When m-phase ZrO2 (P21/c) with a carbon content of 6.25% of all cations (fully relaxed Zr30C2O64 supercell, one special quasi-random structure) is calculated with DFT (r2SCAN) (remark: not checked against measurements), the one third of the trace of the optical dielectric tensor is 4.68.
We ran DFT (LDA) on monoclinic (P21/c) ZrO2 with Ge on 12.5% of the cation sites, with the dopants filling adjacent cation planes in turn, normal to the polar phase's b axis (stress-free, Zr28Ge4O64 cell) (remark: not checked against measurements) and found that its one third of the trace of the optical dielectric tensor is 5.19.
When ZrO2:Ce (Pca2₁, Ce on 3.12% of cation sites) (fully relaxed Zr31CeO64 supercell, one special quasi-random structure) is calculated with DFT (r2SCAN) (remark: not checked against measurements), the one third of the trace of the optical dielectric tensor is 5.10.
When tetragonal HfO2:Ge (P42/nmc, Ge at 25% of cations) (fully relaxed Hf24Ge8O64 supercell, one special quasi-random structure) is calculated with hybrid DFT (HSE06) (remark: not checked against measurements; the tetragonal cell is distorted, and is tetragonal only on average; the cell is held, and may deform if free), the one third of the trace of the optical dielectric tensor is 4.27.
We ran DFT-PBEsol on polar orthorhombic (Pca21) HfO2 with Pr on 6.25% of the cation sites and compensating vacancies on 1.56% of the O sites (fully relaxed Hf30Pr2O63 supercell, one special quasi-random structure) (remark: not checked against measurements) and found that its one third of the trace of the optical dielectric tensor is 5.10.
When monoclinic (P21/c) HfO2 with Gd on 6.25% and Ce on 3.12% of cation sites and compensating vacancies on 1.56% of O sites (fully relaxed Hf29Gd2CeO63 supercell, one special quasi-random structure) is calculated with hybrid DFT (HSE06) (remark: not checked against measurements), the one third of the trace of the optical dielectric tensor is 4.27.
When Pca2₁ HfO2 with Zr on 25% of cation sites, the dopants filling neighbouring cation planes one after another along a (Hf24Zr8O64 supercell, zero stress) is calculated with r²SCAN+rVV10 (remark: not checked against measurements), the one third of the trace of the optical dielectric tensor is 4.82.
We ran DFT (r2SCAN) on polar orthorhombic (Pca21) HfO2 with Mn on 9.38% of the cation sites and compensating vacancies on 4.69% of the O sites (stress-free, one quasi-random Hf29Mn3O61 cell) (remark: not checked against measurements; the polar phase is strongly distorted) and found that its one third of the trace of the optical dielectric tensor is 4.64.
We ran DFT (LDA) on ZrO2:Si (Pca2₁, Si on 3.12% of cation sites) (fully relaxed Zr31SiO64 supercell, one special quasi-random structure) (remark: not checked against measurements) and found that its one third of the trace of the optical dielectric tensor is 5.45.
When Nd-doped tetragonal (P42/nmc) ZrO2 with Nd on 12.5% of cation sites and compensating vacancies on 3.12% of O sites (fully relaxed Zr28Nd4O62 supercell, one special quasi-random structure) is calculated with r²SCAN+rVV10 (remark: not checked against measurements), the one third of the trace of the optical dielectric tensor is 5.00.
When tetragonal HfO2 (P42/nmc) with Zr on 50% of cation sites in a layer-by-layer filling of adjacent cation planes normal to the polar phase's b axis (Hf16Zr16O64 supercell, zero stress) is calculated with DFT (r2SCAN) (remark: not checked against measurements), the one third of the trace of the optical dielectric tensor is 4.91.
We ran r²SCAN+rVV10 on Al/Ta co-substituted Pca2₁ HfO2 (Al on 12.5% of cation sites, Ta on 12.5% of cation sites) (fully relaxed Hf24Al4Ta4O64 supercell, one special quasi-random structure) (remark: not checked against measurements) and found that its one third of the trace of the optical dielectric tensor is 4.66.